First-principles data

| compound | symmetry | case | functional | remark | result |
|---|---|---|---|---|---|
| Ca-Pt-Sn compound CaPtSn | Pnma | r2SCAN structure, axes b < a < c | r2SCAN | - | ballistic conductance per area (across the (111) plane) 0.392 ×10¹⁵ S/m² |
| RuSb (ruthenium antimonide) | Pnma | - | TASK | not checked against measurements | ballistic conductance per area (across the (001) plane) 0.558 ×10¹⁵ S/m²; ballistic conductance per area (across the (100) plane) 0.531 ×10¹⁵ S/m²; ballistic conductance per area (across the (010) plane) 0.698 ×10¹⁵ S/m²; ballistic conductance per area (across the (110) plane) 0.682 ×10¹⁵ S/m²; ballistic conductance per area (across the (101) plane) 0.513 ×10¹⁵ S/m²; ballistic conductance per area (across the (011) plane) 0.705 ×10¹⁵ S/m² |
| Ni2ZnGe | Fm-3m | r2SCAN structure | LAK | - | ballistic conductance per area (across the (001) plane) 1.05 ×10¹⁵ S/m²; ballistic conductance per area (across the (110) plane) 1.04 ×10¹⁵ S/m²; ballistic conductance per area (across the (111) plane) 1.05 ×10¹⁵ S/m² |
| HfPtSi (hafnium platinum silicide) | Pnma | r2SCAN structure, axes b < a < c | r2SCAN with spin–orbit coupling | its Fermi surface is small, so slight doping could change this greatly | ballistic conductance per area (across the (001) plane) 0.0314 ×10¹⁵ S/m²; ballistic conductance per area (across the (100) plane) 0.0350 ×10¹⁵ S/m²; ballistic conductance per area (across the (010) plane) 0.0486 ×10¹⁵ S/m²; ballistic conductance per area (across the (110) plane) 0.0469 ×10¹⁵ S/m²; ballistic conductance per area (across the (101) plane) 0.0332 ×10¹⁵ S/m²; ballistic conductance per area (across the (011) plane) 0.0459 ×10¹⁵ S/m² |
| NbIrSi (niobium iridium silicide) | Pnma | r2SCAN structure, axes b < a < c | PBEsol | - | ballistic conductance per area (across the (001) plane) 0.143 ×10¹⁵ S/m²; ballistic conductance per area (across the (100) plane) 0.163 ×10¹⁵ S/m²; ballistic conductance per area (across the (010) plane) 0.193 ×10¹⁵ S/m²; ballistic conductance per area (across the (110) plane) 0.185 ×10¹⁵ S/m²; ballistic conductance per area (across the (101) plane) 0.154 ×10¹⁵ S/m²; ballistic conductance per area (across the (011) plane) 0.190 ×10¹⁵ S/m² |
| La2Ni2In | Pbam | r2SCAN structure, axes c < a < b | LAK | - | ballistic conductance per area (across the (001) plane) 0.427 ×10¹⁵ S/m²; ballistic conductance per area (across the (100) plane) 0.253 ×10¹⁵ S/m²; ballistic conductance per area (across the (010) plane) 0.300 ×10¹⁵ S/m²; ballistic conductance per area (across the (110) plane) 0.271 ×10¹⁵ S/m²; ballistic conductance per area (across the (101) plane) 0.400 ×10¹⁵ S/m²; ballistic conductance per area (across the (011) plane) 0.426 ×10¹⁵ S/m² |
| L12 Rh3Ti | - | - | r2SCAN with spin–orbit coupling | not checked against measurements | ballistic conductance per area (across the (001) plane) 1.05 ×10¹⁵ S/m²; ballistic conductance per area (across the (110) plane) 1.04 ×10¹⁵ S/m²; ballistic conductance per area (across the (111) plane) 1.06 ×10¹⁵ S/m²; ballistic conductance per area (mean over all planes) 1.05 ×10¹⁵ S/m² |
| tetragonal MoSi2 | - | - | r2SCAN with spin–orbit coupling | not checked against measurements | ballistic conductance per area (across the (001) plane) 0.120 ×10¹⁵ S/m²; ballistic conductance per area (across the (100) plane) 0.108 ×10¹⁵ S/m²; ballistic conductance per area (across the (110) plane) 0.113 ×10¹⁵ S/m²; ballistic conductance per area (across the (101) plane) 0.126 ×10¹⁵ S/m²; ballistic conductance per area (across the (111) plane) 0.121 ×10¹⁵ S/m²; ballistic conductance per area (mean over all planes) 0.127 ×10¹⁵ S/m² |
| AlB2-type BaGa2 | - | r2SCAN structure | r2SCAN | - | ballistic conductance per area (across the (0001) plane) 0.134 ×10¹⁵ S/m²; ballistic conductance per area (across the (10-10) plane) 0.334 ×10¹⁵ S/m²; ballistic conductance per area (across the (11-20) plane) 0.331 ×10¹⁵ S/m²; ballistic conductance per area (across the (10-11) plane) 0.290 ×10¹⁵ S/m² |
| 9R Li | R-3m | - | r2SCAN with spin–orbit coupling | not checked against measurements | ballistic conductance per area (across the (0001) plane) 0.783 ×10¹⁵ S/m²; ballistic conductance per area (across the (10-10) plane) 0.761 ×10¹⁵ S/m²; ballistic conductance per area (across the (11-20) plane) 0.783 ×10¹⁵ S/m²; ballistic conductance per area (across the (10-11) plane) 0.761 ×10¹⁵ S/m²; ballistic conductance per area (mean over all planes) 0.765 ×10¹⁵ S/m² |
| IrSb (iridium antimonide) | P6_3/mmc | r2SCAN structure | PBEsol | the lattice has imaginary phonons at 295 K in one or more functionals | ballistic conductance per area (across the (0001) plane) 0.841 ×10¹⁵ S/m²; ballistic conductance per area (across the (10-10) plane) 0.806 ×10¹⁵ S/m²; ballistic conductance per area (across the (11-20) plane) 0.781 ×10¹⁵ S/m²; ballistic conductance per area (across the (10-11) plane) 0.786 ×10¹⁵ S/m² |
| Li-Ru-Sn compound LiRuSn4 | I4/mcm | r2SCAN structure | PBEsol | - | ballistic conductance per area (across the (001) plane) 0.465 ×10¹⁵ S/m²; ballistic conductance per area (across the (100) plane) 0.296 ×10¹⁵ S/m²; ballistic conductance per area (across the (110) plane) 0.290 ×10¹⁵ S/m²; ballistic conductance per area (across the (101) plane) 0.371 ×10¹⁵ S/m²; ballistic conductance per area (across the (111) plane) 0.343 ×10¹⁵ S/m² |
| AlB2-type B2Sc | P6/mmm | r2SCAN structure | r2SCAN | - | ballistic conductance per area (across the (0001) plane) 0.643 ×10¹⁵ S/m²; ballistic conductance per area (across the (10-10) plane) 0.732 ×10¹⁵ S/m²; ballistic conductance per area (across the (11-20) plane) 0.728 ×10¹⁵ S/m²; ballistic conductance per area (across the (10-11) plane) 0.709 ×10¹⁵ S/m² |
| half-Heusler BiNiZr | - | r2SCAN structure | r2SCAN | - | ballistic conductance per area (across the (001) plane) 0.535 ×10¹⁵ S/m²; ballistic conductance per area (across the (110) plane) 0.587 ×10¹⁵ S/m²; ballistic conductance per area (across the (111) plane) 0.615 ×10¹⁵ S/m² |
| SrOs2P2 (strontium osmium phosphide) | I4/mmm | r2SCAN structure | HSE06 | - | ballistic conductance per area (across the (001) plane) 0.285 ×10¹⁵ S/m²; ballistic conductance per area (across the (100) plane) 0.339 ×10¹⁵ S/m²; ballistic conductance per area (across the (110) plane) 0.327 ×10¹⁵ S/m²; ballistic conductance per area (across the (101) plane) 0.345 ×10¹⁵ S/m²; ballistic conductance per area (across the (111) plane) 0.329 ×10¹⁵ S/m² |
| Ca2MgPt2 | Immm | - | r2SCAN | not checked against measurements | ballistic conductance per area (across the (001) plane) 0.381 ×10¹⁵ S/m²; ballistic conductance per area (across the (100) plane) 0.522 ×10¹⁵ S/m²; ballistic conductance per area (across the (010) plane) 0.557 ×10¹⁵ S/m²; ballistic conductance per area (across the (110) plane) 0.546 ×10¹⁵ S/m²; ballistic conductance per area (across the (101) plane) 0.523 ×10¹⁵ S/m²; ballistic conductance per area (across the (011) plane) 0.526 ×10¹⁵ S/m² |
| BaCu8P4 (barium copper phosphide) | I4/m | r2SCAN structure | r2SCAN | - | ballistic conductance per area (across the (001) plane) 0.483 ×10¹⁵ S/m²; ballistic conductance per area (across the (100) plane) 0.269 ×10¹⁵ S/m²; ballistic conductance per area (across the (110) plane) 0.273 ×10¹⁵ S/m²; ballistic conductance per area (across the (101) plane) 0.469 ×10¹⁵ S/m²; ballistic conductance per area (across the (111) plane) 0.457 ×10¹⁵ S/m² |
| BaRh3Pb6 | Cmcm | r2SCAN structure, axes c < a < b | r2SCAN with spin–orbit coupling | - | ballistic conductance per area (across the (111) plane) 0.359 ×10¹⁵ S/m² |
| Ta-Pd compound TaPd2 | Immm | r2SCAN structure, axes a < b < c | r2SCAN | - | ballistic conductance per area (across the (001) plane) 0.496 ×10¹⁵ S/m²; ballistic conductance per area (across the (100) plane) 0.922 ×10¹⁵ S/m²; ballistic conductance per area (across the (010) plane) 0.892 ×10¹⁵ S/m²; ballistic conductance per area (across the (110) plane) 0.905 ×10¹⁵ S/m²; ballistic conductance per area (across the (101) plane) 0.907 ×10¹⁵ S/m²; ballistic conductance per area (across the (011) plane) 0.838 ×10¹⁵ S/m² |
| W3CoB3 (tungsten cobalt boride) | Cmcm | r2SCAN structure, axes a < b < c | LAK | - | ballistic conductance per area (across the (001) plane) 0.509 ×10¹⁵ S/m²; ballistic conductance per area (across the (100) plane) 0.433 ×10¹⁵ S/m²; ballistic conductance per area (across the (010) plane) 0.333 ×10¹⁵ S/m²; ballistic conductance per area (across the (110) plane) 0.426 ×10¹⁵ S/m²; ballistic conductance per area (across the (101) plane) 0.441 ×10¹⁵ S/m²; ballistic conductance per area (across the (011) plane) 0.417 ×10¹⁵ S/m² |
| Ni-Ti-Sn compound Ni2TiSn | Fm-3m | r2SCAN structure | r2SCAN with spin–orbit coupling | the lattice has imaginary phonons at 295 K in one or more functionals | ballistic conductance per area (across the (001) plane) 0.561 ×10¹⁵ S/m²; ballistic conductance per area (across the (110) plane) 0.575 ×10¹⁵ S/m²; ballistic conductance per area (across the (111) plane) 0.599 ×10¹⁵ S/m² |
| Hg-Cd compound HgCd2 | I4/mmm | r2SCAN structure | LAK | - | ballistic conductance per area (across the (001) plane) 0.658 ×10¹⁵ S/m²; ballistic conductance per area (across the (100) plane) 0.653 ×10¹⁵ S/m²; ballistic conductance per area (across the (110) plane) 0.666 ×10¹⁵ S/m²; ballistic conductance per area (across the (101) plane) 0.677 ×10¹⁵ S/m²; ballistic conductance per area (across the (111) plane) 0.681 ×10¹⁵ S/m² |
| SrZnSb2 (strontium zinc antimonide) | Pnma | r2SCAN structure, axes b < c < a | r2SCAN | without dispersion, so weakly bound layers or chains may lie too far apart; its Fermi surface is small, so slight doping could change this greatly | ballistic conductance per area (across the (111) plane) 0.0193 ×10¹⁵ S/m² |
| ScAu | Pm-3m | r2SCAN structure | LAK | the lattice has imaginary phonons at 295 K in one or more functionals | ballistic conductance per area (across the (001) plane) 0.686 ×10¹⁵ S/m²; ballistic conductance per area (across the (110) plane) 0.796 ×10¹⁵ S/m²; ballistic conductance per area (across the (111) plane) 0.863 ×10¹⁵ S/m² |
| LuNi4B | P6/mmm | - | r2SCAN with spin–orbit coupling | not checked against measurements | ballistic conductance per area (across the (0001) plane) 0.657 ×10¹⁵ S/m²; ballistic conductance per area (across the (10-10) plane) 0.357 ×10¹⁵ S/m²; ballistic conductance per area (across the (11-20) plane) 0.361 ×10¹⁵ S/m²; ballistic conductance per area (across the (10-11) plane) 0.504 ×10¹⁵ S/m²; ballistic conductance per area (mean over all planes) 0.498 ×10¹⁵ S/m² |
| Mg2Ni3P | R-3m | - | RPBE | not checked against measurements | ballistic conductance per area (across the (0001) plane) 0.970 ×10¹⁵ S/m²; ballistic conductance per area (across the (10-10) plane) 0.539 ×10¹⁵ S/m²; ballistic conductance per area (across the (11-20) plane) 0.532 ×10¹⁵ S/m²; ballistic conductance per area (across the (10-11) plane) 0.586 ×10¹⁵ S/m²; ballistic conductance per area (mean over all planes) 0.705 ×10¹⁵ S/m² |
| BaGa2H2 | P-3m1 | r2SCAN structure | PBEsol | - | ballistic conductance per area (across the (0001) plane) 0.0568 ×10¹⁵ S/m²; ballistic conductance per area (across the (10-10) plane) 0.0682 ×10¹⁵ S/m²; ballistic conductance per area (across the (11-20) plane) 0.0673 ×10¹⁵ S/m²; ballistic conductance per area (across the (10-11) plane) 0.0629 ×10¹⁵ S/m² |
| Lu-Pb compound LuPb3 | Pm-3m | r2SCAN structure | PBEsol | - | ballistic conductance per area (across the (001) plane) 0.758 ×10¹⁵ S/m²; ballistic conductance per area (across the (110) plane) 0.740 ×10¹⁵ S/m²; ballistic conductance per area (across the (111) plane) 0.733 ×10¹⁵ S/m² |
| W2CoB2 (tungsten cobalt boride) | Immm | r2SCAN structure, axes a < b < c | r2SCAN | - | ballistic conductance per area (across the (001) plane) 0.555 ×10¹⁵ S/m²; ballistic conductance per area (across the (100) plane) 0.727 ×10¹⁵ S/m²; ballistic conductance per area (across the (010) plane) 0.829 ×10¹⁵ S/m²; ballistic conductance per area (across the (110) plane) 0.750 ×10¹⁵ S/m²; ballistic conductance per area (across the (101) plane) 0.702 ×10¹⁵ S/m²; ballistic conductance per area (across the (011) plane) 0.761 ×10¹⁵ S/m² |
| Mo3B2 (molybdenum boride) | P4/mbm | - | r2SCAN | not checked against measurements | ballistic conductance per area (across the (001) plane) 0.791 ×10¹⁵ S/m²; ballistic conductance per area (across the (100) plane) 0.907 ×10¹⁵ S/m²; ballistic conductance per area (across the (110) plane) 0.877 ×10¹⁵ S/m²; ballistic conductance per area (across the (101) plane) 0.790 ×10¹⁵ S/m²; ballistic conductance per area (across the (111) plane) 0.802 ×10¹⁵ S/m²; ballistic conductance per area (mean over all planes) 0.851 ×10¹⁵ S/m² |
| LaRhSi | P213 | r2SCAN structure | HSE06 | - | ballistic conductance per area (across the (001) plane) 0.196 ×10¹⁵ S/m²; ballistic conductance per area (across the (110) plane) 0.198 ×10¹⁵ S/m²; ballistic conductance per area (across the (111) plane) 0.203 ×10¹⁵ S/m² |
| Rh2Si (rhodium silicide) | Pnma | - | RPBE | not checked against measurements | ballistic conductance per area (across the (001) plane) 0.591 ×10¹⁵ S/m²; ballistic conductance per area (across the (100) plane) 0.505 ×10¹⁵ S/m²; ballistic conductance per area (across the (010) plane) 0.479 ×10¹⁵ S/m²; ballistic conductance per area (across the (110) plane) 0.484 ×10¹⁵ S/m²; ballistic conductance per area (across the (101) plane) 0.550 ×10¹⁵ S/m²; ballistic conductance per area (across the (011) plane) 0.526 ×10¹⁵ S/m² |